First-principles data

Formula	Symmetry	Case	Method	Remark	Volume [Å³/atom]
hexagonal ordered GaBr₁.₅I₁.₅	P6̄, #174	at 3 GPa	LDA	-	29.1
trigonal NbMoSi₃C₅	P3m1, #156	-	PBEsol	-	11.5
PbSn4O9	C2	-	SG4	-	15.6
triclinic Li₂IrBr₂Cl₄	P1̄, #2	-1% biaxial strain in the (001) plane	r²SCAN+D3(BJ)	-	21.1
trigonal CaRhO₆Br	P312, #149	-	r2SCAN	-	12.4
monoclinic BaAs₂O₆	C2/c, #15	-	r2SCAN	-	14.2
trigonal Rh-Cu-Al compound RhCu₃Al₆	P3m1, #156	-	LAK	doubtful: the cell isn't fully relaxed	15.2
monoclinic platinum palladium sulfide (Pt₅PdS₁₂)	C2/m, #12	-	PET-MAD-S 1.6+D3(BJ) (machine-learned potential)	-	18.8
tetragonal zirconium silver silicide (ZrAgSi)	I4/mmm, #139	-	r2SCAN	-	17.8
monoclinic CI₃F₃Si	C2/m, #12	-	r²SCAN+D3(BJ)	-	29.3
trigonal niobium molybdenum aluminum carbide (NbMoAlC)	P3̄m1, #164	-	PBEsol	-	13.7
tetragonal Mg-Cu-Ga compound Mg₄CuGa	I422, #97	+0.8% biaxial strain in the (110) plane	r2SCAN	-	19.0
Cu6Pb	R-3m	-	PET-OMAD-S (machine-learned potential)	-	13.7
monoclinic W-Ir compound WIr₂	C2/m, #12	-	PBEsol	-	14.5
cubic Ti-Ir-Ga compound TiIr₂Ga	Fm3̄m, #225	-	GAM	-	14.6
tetragonal Ti-Ta-Fe compound TiTa₄Fe₅	P4/mmm, #123	-1.2% biaxial strain in the (001) plane	EAM (force field)	-	13.8
cubic lithium bismuth oxide (Li₃BiO₄)	I4̄3m, #217	-	HSE06	-	10.2
monoclinic InAl₅P₂Sb₄	Cm, #8	-	r2SCAN	-	27.1
tetragonal Ta-Pd compound TaPd	P4/nmm, #129	+2% uniaxial strain along [100]	LDA	-	15.7
hexagonal Au-Ni-Sn compound AuNiSn	P6̄2m, #189	-	r2SCAN	-	16.9
orthorhombic zinc cadmium selenide (Zn₂CdSe₃)	Cmc2₁, #36	-	MACE-MPA-0+D3(BJ) (machine-learned potential)	-	24.7
hexagonal Pb₃Si₃N₈	P6̄, #174	-1.6% biaxial strain in the (0001) plane	PET-MAD-S 1.6 (machine-learned potential)	-	13.5
rhombohedral ordered GaSe₀.₅S₀.₅	R3m, #160	+2% biaxial strain in the (0001) plane	rev-vdW-DF2	-	23.9
orthorhombic InGa₅Sb₃As₃	Pmm2, #25	-	SevenNet-0 (machine-learned potential)	-	27.6